Computed values

According to DFT (PBE), cubic La6PdNi12Ag4 (Im-3m) has a volume of 18.0 Å3/atom.
According to DFT (PBEsol), ZnIn2Se4 (I-4) (+0.75% biaxial strain in the (001) plane) (remark: doubtful) has a static dielectric constant ε0 of 11.6.
According to rev-vdW-DF2, tetragonal ordered CdSe0.5Te0.5 (P4/nmm) (initial symmetry P4/nmm) has a volume of 25.7 Å3/atom.
According to DFT-LDA, orthorhombic VNbO4 (Pmma) (uniaxially strained by +3% along [010]) has a net magnetization of 0.26 μB/atom.
According to PET-MAD-S 1.6 (machine-learned potential), orthorhombic LiMgN (lithium magnesium nitride) (Pnma) (biaxial ε∥ = -1.5%, (100) plane) has a volume of 10.0 Å3/atom.
At the CHGNet 0.3.0 (machine-learned potential) level, orthorhombic ordered Mg0.5Cd0.5GaAlO4 (Imm2) (uniaxial ε_[100] = +2%, ε⊥ = 0) shows a strain energy per atom of 3.236 meV/atom and a uniaxial stress (+ tensile, − compressive) of 4.638 GPa.
According to DFT-LDA, a two-dimensional structure of BiAsSeTe2 has a CBM depth below vacuum of 4.49 eV.
According to DFT (PBE), InGaNSb (P3m1) (+2% biaxial strain in the (0001) plane) has an electronic DOS in a window of about ±0.2 eV centered on the Fermi energy of 0.189 states/eV per atom and an avg. in-plane stress (+ = tension) of 2.291 GPa.
At the HSE06@PBE level, CsBiF4 (R-3m) shows a calculated min. direct gap of 6.098 eV.
According to vdW-DF-C09, monoclinic RuO4 (ruthenium tetroxide) (C2/c) (at a pressure of 4 GPa) has a volume of 12.4 Å3/atom.
At the MACE-MPA-0 (machine-learned potential) level, rhombohedral Li4CoCuIn2 (R3m) shows a lowest Γ-point phonon frequency excluding acoustic modes (imaginary reported as negative) of 69.98 cm^-1.
According to DFT (PBEsol), K2Sr3La2O7 (Immm) has a d_max from O to its first coordination shell of 2.838 Å.